First-principles data

DFT (LDA) gives the (001) face of Ru₅Pt₄ [No. 139] (5.7 Å thin film) a work function of 5.21 eV. PBEsol+DMFT predicts that the (0001) surface of MnFe2Ni2 [R-3m] (8.0 Å film) has a largest lasting moment of a d shell in the paramagnet of 3.545 μB and a largest instantaneous moment of a d shell of 3.701 μB. DFT-HSE06 predicts that neutral antisite In on the P sublattice (In_{P}) (next to 3 B) in InB₄P₅ [No. 8] (supercell of 30 atoms) has a density of states within about 0.4 eV of the Fermi level of 0.078 states/eV per atom. GW (G₀W₀@r²SCAN) gives ordered ZnS₀.₂₅Se₀.₇₅ [No. 115] a theoretical widest gap near the Fermi level of 2.560 eV and a theoretical gap between filled and empty levels of 2.560 eV. rVV10 predicts that a two-dimensional crystal of InBiS [No. 12] (5-layer) has an electron effective mass of 0.10 electron masses. DFT-PBEsol predicts that the (010) face of Sr₄O₃F₂ [No. 12] (7.2 Å thin film) has an ionization energy of 3.61 eV. DFT-r2SCAN gives HfZr₂AlN [No. 63] a density of 7.752 g/cm³, a mean distance to the nearest neighbour of 2.384 Å, a lattice constant a of 3.354 Å, a lattice constant b of 11.56 Å, a lattice constant c of 8.886 Å and a mean distance from Hf to its 2 nearest neighbours of 2.282 Å. DFT-PBEsol gives the (0001) surface of Mg4Zn3 [P63/m] (9.2 Å film) a density of states within about 0.2 eV of the Fermi level of 0.361 states/eV per atom.